r²SCAN gives rock-salt MgO(1 1 0) (14.9-Å-thick slab) a mean nearest-neighbour distance of 2.057 Å, a height difference between the highest and lowest nuclei in the film of 13.28 Å and a minimum nearest-neighbour distance of 1.999 Å. PBE gives pyrite-type CoSe2(0 0 1) (5.8-Å-thick slab) a VBM depth below vacuum of 4.9 eV.